Simulation summary

optB88-vdW gives a neutral C interstitial in Ta2NbC3 [P-3m1] (24-atom cell) a DOS within ~0.4 eV of EF of 0.322 states/eV per atom.